DFT results

At the r2SCAN on r2SCAN+rVV10 geometries level, a surface Rh atom (bonded to 9 Rh, and to P of the adsorbate; 0.1 Å above the adsorbate-free surface's top heavy atom) beside intact adsorbed PCl3 on bare Rh(111) (coverage 1.01 per nm²) (remark: at best metastable, as a reacted form is lower) shows a ground-state QTAIM charge of Rh of -0.18 e and a Bader charge of Rh with the core hole (hole charge included) of -0.27 e.